Calculated properties

1. CdZnAlIn$_{3}$O$_{8}$ (R3m): GGA-PBEsol CBM effective mass 0.20 m_0
2. Sc2In2AlN5 (R3m): LDA CBM effective mass 0.57 m_0
3. TiRuAl$_{2}$ (F$\bar{4}$3m): r²SCAN CBM effective mass 0.44 m_0
4. SrPtAs$_{2}$O$_{8}$ (C2/m): LMBJ (remark: doubtful) CBM effective mass 1.86 m_0
5. Al$_{4}$SeS$_{5}$ (Cm): HSE06+D3(BJ) (remark: doubtful) CBM effective mass 0.38 m_0
6. Ba$_{2}$LuFeO$_{6}$ (Fm$\bar{3}$m): AM05 (remark: not the ground state; doubtful: the gap is so narrow that the bands may be inverted) CBM effective mass 0.65 m_0
7. SrCaSb$_{2}$O$_{4}$Cl$_{2}$ (Amm2): LDA (remark: doubtful) CBM effective mass 0.68 m_0
8. Ga$_{2}$Si$_{2}$O$_{7}$ (C2/m): rev-vdW-DF2 CBM effective mass 0.38 m_0
9. RhAl$_{3}$S$_{6}$ (R$\bar{3}$): LDA CBM effective mass 0.64 m_0
10. SrPbN$_{2}$ (I$\bar{4}$2d): r²SCAN CBM effective mass 0.23 m_0
11. Mg$_{3}$NbSbO$_{8}$ (R3m): OFR2 CBM effective mass 0.37 m_0
12. Cs$_{3}$Cu$_{3}$As$_{2}$ (R$\bar{3}$m): r²SCAN+rVV10 CBM effective mass 0.51 m_0